Simulation summary

compound & space group & method & remark & result \\
\hline
ZnIn2Se4 & P-42m & r2SCAN+rVV10 & - & ω$_{max}$ 244 cm⁻¹; frequency of the uppermost LO branch as q → 0 241 cm⁻¹; average phonon frequency ⟨ω⟩ 141 cm⁻¹; Debye characteristic temperature from the first moment of the phonon spectrum 270 K; maximum phonon gap 7 cm⁻¹; phonon zero-point energy E$_{ZP}$ 26.2 meV atom⁻¹ \\
orthorhombic LaCrOS$_{2}$ & Pnma & r²SCAN & - & ω$_{max}$ 581 cm⁻¹; frequency of the uppermost LO branch as q → 0 581 cm⁻¹; average phonon frequency ⟨ω⟩ 253 cm⁻¹; Debye characteristic temperature from the first moment of the phonon spectrum 485 K; maximum phonon gap 32 cm⁻¹; phonon zero-point energy E$_{ZP}$ 47.0 meV atom⁻¹ \\
trigonal CaBiRhO$_{6}$ & P$\bar{3}$1c & r²SCAN & has imaginary modes; may be too low, without LO-TO splitting & ω$_{max}$ 651 cm⁻¹ \\
orthorhombic Bi$_{2}$NiO$_{6}$ & Pnnm & r2SCAN+U & may be too low, without LO-TO splitting & ω$_{max}$ 620 cm⁻¹ \\